DFT results

Within r²SCAN molecular dynamics, a struck O lattice atom in Al2O3 (corundum structure, bonded to 4 Al, 190-atom cell at 0 K, kicked along [-0.23 1 -0.77 0.51], 55° from pointing at a bonded neighbour, on a line that passes 0.7 Å from the O atom 2.6 Å ahead) is found to have a maximum displacement of the primary knock-on atom after a recoil of 35.7 eV of 4.25 Å, a maximum displacement of the primary knock-on atom after a recoil of 39.1 eV of 5.05 Å and a maximum displacement of the primary knock-on atom after a recoil of 42.8 eV of 5.51 Å.
Within GGA-PBEsol, the (243) facet of Cu (Fm-3m) (unreconstructed, vicinal to (111)) (remark: not checked against measurements) is found to have a specific surface energy of 1.84 J m⁻². In the lab, Cu (Fm-3m) shows a mean surface energy of 1.67 J/m².
Within HSE06 on r²SCAN geometries, an O atom (bonded to 1 In and 2 Ga; to 1 In, 2 Ga and 1 Zn without the defect; 2.24 Å from the defect) at an O vacancy holding one H (charge -1; as H on metal; the missing O was bonded to 2 In, 1 Ga and 1 Zn; nearest metals In at 2.0 Å, Zn at 2.0 Å, Ga at 2.5 Å, In at 2.6 Å and Zn at 3.1 Å) in amorphous oxide with a metal composition of In:Ga:Zn = 1:3:6 (remark: such values missed their lab check; a learned potential made the glass; the structure isn't a minimum in HSE06; metals trap two of the electrons, and in HSE06 such forms are almost never as stable as charge +1; includes a lasting rearrangement of the glass) is found to have an oxygen-17 quadrupolar coupling C_Q of 4.73 MHz.
the ligand-exchange pathway from In(CH3)3 + Al(CH3)2Cl to In(CH3)2Cl + Al(CH3)3 in the gas phase was studied in r²SCAN-D4//ωB97X-D3(BJ) (remark: not checked against measurements), where its enthalpy of reaction at 298 K equals 7.1 kJ/mol.
the unimolecular decomposition RhOF2⁻ → O + RhF2⁻ in vacuum was studied in ωB97M-V//ωB97X-D3(BJ) (remark: not checked against measurements), where its ΔE_diss(0 K) equals 3.56 eV.
Within harmonic transition-state theory on rev-vdW-DF2, the surface reaction CH2CHCHCH2_ads → CH2CHCHCH_ads + H_ads on single-crystal Rh(111) (remark: this method missed its lab check on barriers) is found to have a 200 °C forward rate constant, log10(k/s⁻¹) of 8.8, a 300 °C forward rate constant, log10(k/s⁻¹) of 9.5, a 400 °C forward rate constant, log10(k/s⁻¹) of 9.9, a common logarithm of the rate constant of the back reaction in s⁻¹ per site, at 300 °C and unit coverages of 7.7 and a log10 γ at 300 °C, γ = reaction probability per gas-surface collision of 0.0.
thermal ALD of RuAl on Al-terminated RuAl(100) from Ru(dmbd)(CO)3, then AlH(CH3)2 (doses: 10 Pa for 2 s then 100 Pa for 10 s, with 5 s purges, dmbd: 2,3-dimethylbutadiene) was studied in a mean-field microkinetic model on r²SCAN+rVV10//rev-vdW-DF2 (worse than guessing on published processes) (remark: this model missed its lab check; growth from the precursor alone may be false; the model has no sink for the precursor's carbon, so any that stays limits growth; some by-products' volatility is assumed; the cycles deposit an excess of the co-reactant's metal, with solid Al2O3 favoured; the co-reactant alone keeps depositing its own metal), where its net growth per cycle (GPC) of Al at 300 °C equals 1.8 atoms/nm² and its net growth per cycle (GPC) of Ru at 300 °C equals 0.00 atoms/nm².
Methoxo(methyl)bis(methylcyclopentadienyl)hafnium adsorbed on β-Si3N4(0001) with surface group densities of 6.0 nm⁻² (OH) and 6.0 nm⁻² (NH) (1.50 nm² cell) was studied in optB88-vdW//r²SCAN+rVV10 (remark: not checked against measurements; the slab has a lower form), where its energy change on adsorption of the intact molecule (negative if bound) equals -1.27 eV.
An O atom (neighbours Zn at 1.96 Å (which has 4 O), Zn at 2.04 Å (5 O), Zn at 2.06 Å (4 O), Zn at 2.09 Å (4 O), In at 2.63 Å (5 O); 3.93 Å from the defect) at an O vacancy holding one H (charge -1; as H on metal; the missing O was bonded to 4 In; nearest metals In at 1.9 Å, In at 2.2 Å, In at 2.3 Å, In at 2.7 Å and Zn at 2.9 Å) in amorphous indium zinc oxide with an atomic In:Zn ratio of 1:2 was studied in r²SCAN (remark: not checked against measurements; a learned potential made the glass; it may ionize in a larger cell; metals trap two of the electrons, and in HSE06 such forms are almost never as stable as charge +1; without the cell's charged background, about 0.2 eV higher per unit of positive charge; with the core hole its sign may differ), where its initial-state contribution to the O 1s binding energy shift from the average over O atoms in the defect-free film equals 0.19 eV and its initial-state chemical shift of the O 1s XPS binding energy from the same atom's defect-free value equals -0.45 eV.
Within PBE0-D3(BJ)//ωB97X-D3(BJ), the splitting of a free CoBr3 molecule into neutral CoBr2 and Br fragments (remark: not checked against measurements) is found to have a bond dissociation energy D_0 of 1.48 eV.
Within HSE06-D3(BJ) on r²SCAN+rVV10 geometries, free-standing monolayer h-BN with one H-functionalized pore (six-atom ring vacancy, one H at each of the 6 rim sites) and a single O2 molecule on the sheet (in its physisorption well) (remark: the molecule can also react with the sheet) is found to have a total magnetic moment of 2 μ_B and a calculated occupied–unoccupied gap at the Brillouin-zone centre (72-atom periodic sheet) of 2.99 eV.
Within r²SCAN+rVV10, (Nb, N) co-substituted perovskite CaTiO3 (1 Nb on Ti sites and 1 N on O sites per 8 formula units) (lowest arrangement found, stress-free, space group P1, pseudocubic axes a ≤ b ≤ c) (remark: not checked against measurements; functionals disagree on how polar it is; includes local shifts around the defects) is found to have an avg. Ti polar shift ∥ a of 0.028 Å, a polar displacement parallel to b averaged over titanium sites of 0.028 Å and an average c-axis polar displacement of titanium atoms of 0.062 Å.
Within DD-PBE0, F on O's site in amorphous InGaZnO4 (mean over sites) (remark: a learned potential made the glass; not checked against measurements; some sites trap no further electrons; some of its traps are shallow in r2SCAN, and may ionise in a larger cell) is found to have a trap depth E_c − E_t (1-/1+) of -0.40 eV.
The reaction Ru(tmm)(CO)3 → C7H5O3Ru* + H* (by C-H scission; Ru(tmm)(CO)3 = tricarbonyl(trimethylenemethane)ruthenium) on clean Ru(0001) (1.01 nm² cell, gas at 10 Pa) was studied in transition-state theory on optB88-vdW//r²SCAN+rVV10 (remark: r2SCAN+rVV10 missed its lab check on sticking probabilities; with estimated vibrations), where its log10(k_rev/s⁻¹) at 250 °C equals 7.2 and its log10 γ (γ = reaction probability per collision) at 250 °C equals 0.0.
Randomly placed interstitial C atoms in NiSi2 (Fm-3m) (2.9 per 100 lattice sites) was studied in GGA-PBEsol (remark: many defects may have changed form on relaxing), where its calculated density equals 4.80 g cm⁻³ and its volumetric strain with respect to the ideal crystal with an equal number of sites (error bar of at least 0.5 percentage points) equals 2.3 %.
an orthorhombic (Pca2_1) Hf0.5Zr0.5O2(001) ferroelectric capacitor with Mo(110) electrodes at zero bias (8 cation planes thick, ordered alloy, bcc Mo strained to fit the film, single domain, polarization counted from cubic fluorite, with Si in place of all the outermost cations at its top interface, polarized toward the top interface) was studied in PBEsol on r²SCAN+rVV10 geometries (remark: not checked against measurements; an interface reacted), where its out-of-plane electric field in the film (negative when opposite to the polarization) equals -3.5 MV/cm.